First-principles data

Within r2SCAN meta-GGA, the Mössbauer hyperfine parameters of 193Ir in IrMoTa$_{6}$ in I4/mmm is found to have a quadrupole splitting (Ir) of 0.39 mm/s, a field gradient Vzz (Ir) of 2.56 ×10²¹ V/m² and a field gradient's asymmetry (Ir) of 0.00.
Within r²SCAN with HSE06 band edges, Cl on O's site in CaSeO4 in I41/a (in equilibrium with the phases into which the crystal would decompose) is found to have a formation energy with Fermi level at valence band top (charge +1) of 0.46 eV.
Within r²SCAN+rVV10 shifted to the HSE06 gap, C$_{14}$H$_{18}$Br$_{2}$N$_{2}$S$_{2}$ in P$\bar{1}$ is found to have a Abbe number of 8.3.
Within r²SCAN+SOC, Ir2CrGa in P4/mmm is found to have a magnetic anisotropy constant of -2.86 MJ/m³ and a magnetic anisotropy energy of -0.98 meV per magnetic atom.
Within r²SCAN+SOC, Mg$_{2}$Sc$_{2}$Ti in I4/mmm is found to have an orbital moments (spins along [110], Ti) of -0.014 μB.
Zr3Mn2Rh in P4/mmm was studied in r2SCAN meta-GGA, where its Neel temperature equals 937 K, its mean field temperature equals 1410 K and its Curie Weiss temperature equals 1410 K.
Mo5C2 in C2/c was studied in r2SCAN meta-GGA, where its least unscreened plasma energy over polarisations equals 3.25 eV.
Within r2SCAN meta-GGA, MoNb$_{4}$V in P$\bar{3}$m1 is found to have a universal anisotropy index of 0.81.